DFT results

optB86b-vdW on r2SCAN geometries predicts that Pd_i in orthorhombic titanium monosilicide (Pnma, No. 62) (remark: not checked against measurements) has a heat of solution of Pd from bulk palladium of 3.05 eV.

r2SCAN+rVV10 gives the band of the torsion of OH bonded to Si (one mode per cell) at the reacting site after the step O-Si(SiCl3)Cl2* + H2O → O-Si(SiCl3)Cl(OH)* + HCl (earlier: Si2Cl6 binds at O-H and loses Cl as HCl; SiCl3 = trichlorosilyl) on amorphous InGaZnO4 surface with 6.9 OH groups per nm² (1.2 nm² per periodic cell) (remark: not checked against measurements; one small patch, and a learned potential made the glass; the product may have lower forms) an infrared band strength per cell for out-of-plane polarisation of 4.3 km/mol.

LAK with a full core hole on r2SCAN geometries gives an O atom (neighbours Zn at 2.00 Å (which has 5 O), In at 2.11 Å (6 O), In at 2.15 Å (5 O), In at 2.28 Å (6 O)) in amorphous In-Ga-Zn-O (In:Ga:Zn = 5:1:6) (sample 5, generated by quenching, no defect introduced, smeared by 1 eV, energy axis anchored to the peak position measured for ZnO) (remark: such values missed their lab check; a learned potential made the glass) an O K-edge absorption threshold (taken at a cross-section of 0.25 Mb) of 531.78 eV, a centroid energy of the O K-edge absorption spectrum between 528 and 548 eV of 538.68 eV, an E_peak (O K-edge XAS, peak 1 of 3) of 533.7 eV, an energy of the 2nd of 3 maxima in the oxygen K-edge X-ray absorption spectrum of 538.6 eV and an energy of the 3rd of 3 peaks in the O K-edge XAS spectrum of 544.3 eV.

one-shot HSE06 on r2SCAN+rVV10 orbitals and geometries predicts that a substrate-free ZrO2 film 5 cation layers thick, cut parallel to the (111) plane of the non-polar Pbcn crystal (hkl in the 5.0 × 5.6 × 5.2 Å cell setting, 1 HF/48 Å² adsorbed on each face) (remark: this method missed its lab check; the Pbcn crystal isn't quite a minimum; it may have no barrier to the lower form; sensitive to the arrangement of H; only metastable; the k-mesh can miss a band edge) has an ionisation energy from the bulk band edge (face with the higher vacuum level) of 8.61 eV and an IP (bulk VBM, lower-vacuum-level side) of 8.06 eV.

r2SCAN predicts that a freestanding 1.19-nm-thick (101)-oriented thin film of tetragonal molybdenum disilicide (I4/mmm, No. 139) (12-atomic-layer slab, both surfaces Si-terminated, unrelaxed spacing of 0.99 Å to the subsurface Mo layer, ordered Cl adlayer (7.4 atoms/nm²) on the top surface, T = 300 K, transport along [010]) (remark: not checked against measurements; the adsorbed atoms are so close that they probably repel and overlap) has a ballistic conductance per unit width of 4.27 G₀/nm, a ballistic conductance per unit area of 0.279 ×10¹⁵ S/m², a per-area ballistic conductance ratio (G/A)/(G/A)_bulk of 2.58, a conductivity ratio σ/σ_bulk assuming equal, constant relaxation times of 1.89 and a ballistic conductance normalised by that of the bare film for the same transport direction of 0.572.

B2GP-PLYP-D3(BJ)//ωB97X-D3(BJ) predicts that the gas-phase dissociative electron attachment e⁻ + As(NEt2)2(OH) → As(NEt2)(OH)⁻ + NEt2 (remark: not checked against measurements) has a 0 K thermochemical threshold energy of 1.70 eV.

r2SCAN+rVV10 gives CaTiO3 (perovskite, 8 f.u.) with Nd-for-Ca substitution (×2) and Ca vacancy (×1) (lowest-energy atomic arrangement found, Pmm2 after optimization at zero stress) (remark: not checked against measurements) an average bond length dav of Ca of 2.440 Å, a smallest nearest-neighbor distance around Ca of 2.286 Å, an effective number of nearest neighbors around Ca of 6.9, a greatest distance of any Ca atom from its ideal site of 0.41 Å, an average bond length dav of Nd of 2.548 Å and a smallest nearest-neighbor distance around Nd of 2.482 Å.

TASK gives gallium substituting for aluminum near the interface of amorphous Al2O3 on amorphous InGaZnO4 (layer: amorphous Al2O3, distance from interface 2: 1.3 Å, bonded atoms: 4 O) (remark: one site in one model; shallow levels aren't counted) a stable defect charge from VBM to CBM of amorphous InGaZnO4 of 0.00 e.